Calculated properties

- 4H-carborundum, V_Si, 4H polytype, charge -3, spin 1/2, on the quasi-cubic site of Si, about Cs symmetry, nucleus: C with 3 Si at 1.78 to 1.79 Å, 3.39 Å from the atom with the most spin: HSE06 (remark: rough, as it's sensitive to the k-mesh) carbon-13 contact hyperfine coupling 3.50 MHz, ¹³C anisotropic hyperfine parameter b (A∥ = a + 2b) 1.79 MHz
- cubic C (carbon) (Fd-3m), N_C, charge 0, spin 1/2, about C3v symmetry, nucleus: C with 4 C at 1.54 to 1.55 Å, 2.52 Å from the atom with the most spin, mean of 6 alike: DD-PBE0 on HSE06 geometries carbon-13 contact hyperfine coupling 9.16 MHz, ¹³C anisotropic hyperfine parameter b (A∥ = a + 2b) 1.14 MHz, site spin magnetisation (Voronoi-cell integration) 0.009 electrons